Computed values

formula, system, functional, remark, result
the reaction HCl* → Cl* + H* on Mo(321) precovered with 7.2 Cl per nm², 1.11 nm² cell, r2SCAN+rVV10//rev-vdW-DF2, the same calculation in rev-vdW-DF2 missed its lab check on clean surfaces' barriers; the saddle has no imaginary mode on a rigid slab; any barrier to entering the layer is left out; the saddle is mainly another motion than the bond's breaking; the top lies below the separated reactants or products, transition-state energy referenced to the vapour-phase reactant -0.28 eV
Co_6/m-HfO₂(1̄11) with 2.3 terminal OH/nm² and 2.3 bridging OH/nm², "lowest total energy among the structures sampled, no cluster-surface reaction", r2SCAN+rVV10, "this method missed its lab check; rests on an intact structure that is metastable against reacting with the surface; the reference is hcp Co, though this method puts fcc lower", energy per atom relative to the bulk metal 1.80 eV